Calculated properties

Calculations on a neutral interstitial H atom (H(i)) in dolomite-type MnB2SnO6 (40-site supercell) with DFT-PBEsol yield a total spin magnetic moment of the cell of 19 μB and a maximum spin magnetic moment on a single atom of 4.268 μB.
Calculations on As at the Te position (AsTe) in Cd8 S5 Se1 Te2 (Pmm2, orthorhombic) (1 out of 4) with DFT (r2SCAN) (remark: doubtful) yield a total spin magnetic moment of the cell of 0.333 μB and a maximum spin magnetic moment on a single atom of 0.119 μB.